Simulation summary

rev-vdW-DF2 predicts that the reaction Ru(Me-amd)2(CO)2* → Ru(Me-amd)(CO)2* + Me-amd* on Ru(0001) precovered with 7.5 O per nm² (1.59 nm² cell, Me-amd: N,N'-dimethylacetamidinate) (remark: the barrier may be far too high, as the path may not begin at the reactant's lowest pose) has a Ru-N bond length in the transition state (breaking bond) of 2.26 Å, a TS imaginary mode frequency with a frozen slab (absolute value) of 103 1/cm, a total net Bader charge of the adsorbed species in the TS geometry of -0.67 e and a ZPVE correction to the forward barrier height of -0.11 eV.